DFT results

rhombohedral Ru4Mo3 (R-3m) by PBEsol → E_form 0.15 eV per atom
Hg2ZnS2Se (P3m1) by PBE (remark: doubtful) → E_form -0.31 eV per atom
tetragonal Sn2TiNbO6 (P4/mmm) by rSCAN (remark: doubtful: it includes the strain energy of another functional's geometry) → E_form -2.26 eV per atom
hexagonal Fe4C2AsCl (P-6m2) by r2SCAN → E_form 0.23 eV per atom
Ti2CN (Cm) by r2SCAN → E_form -1.55 eV per atom
orthorhombic TaTiW2 (Pmmm) by PET-MAD-S 1.6 (machine-learned potential) → E_form -0.07 eV per atom
L12 Mg3Sn by PBE → E_form -0.14 eV per atom
orthorhombic TaWO4 (Pmn21) by PBEsol (remark: doubtful: it includes the strain energy of another functional's geometry) → E_form -2.29 eV per atom